Computed values

PrRh2P2 [P4/nmm] by r2SCAN (remark: 4f moments left out) -> magnetic moment per atom 0.00 μ_B/atom
In<sub>7</sub>CrSi<sub>4</sub>F<sub>24</sub> [P-43m] by PBE0 (remark: the magnetic order is undecided) -> magnetic moment per atom 0.14 μ_B/atom
Ba<sub>7</sub>Sr<sub>8</sub>Ge(O<sub>2</sub>)<sub>16</sub> [P1] by r2SCAN -> magnetic moment per atom 0.00 μ_B/atom
Ce4Te3S4 [C2] by r²SCAN+rVV10 (remark: the magnetic order is undecided) -> magnetic moment per atom 0.00 μ_B/atom
FeCo<sub>4</sub>Ga<sub>5</sub> [P4/mmm] by r2SCAN -> magnetic moment per atom 0.00 μ_B/atom
In<sub>3</sub>O<sub>4</sub> [Fd-3m] by r2SCAN -> magnetic moment per atom 0.00 μ_B/atom
LiSbF<sub>6</sub> [R-3] by r²SCAN+rVV10 -> magnetic moment per atom 0.00 μ_B/atom
Th<sub>31</sub>Hf [Pm-3m] by r2SCAN -> magnetic moment per atom 0.00 μ_B/atom
rock salt CoO by r²SCAN+rVV10 -> magnetic moment per atom 0.00 μ_B/atom
CaTe<sub>2</sub>O<sub>5</sub> [P2<sub>1</sub>/c] by r²SCAN+rVV10 -> magnetic moment per atom 0.00 μ_B/atom
Rb<sub>2</sub>MgH<sub>4</sub> [Pnma] by r2SCAN -> magnetic moment per atom 0.00 μ_B/atom
Y2Cu3Si [P21/m] by r2SCAN -> magnetic moment per atom 0.00 μ_B/atom
Y2W2O9 [P21/c] by r2SCAN -> magnetic moment per atom 0.00 μ_B/atom
YSi<sub>2</sub> [Cmcm] by r2SCAN -> magnetic moment per atom 0.00 μ_B/atom
Cu2MgSnS4 [I-4] by r2SCAN -> magnetic moment per atom 0.00 μ_B/atom
BiS2 [C2/m] by r²SCAN+D4 -> magnetic moment per atom 0.00 μ_B/atom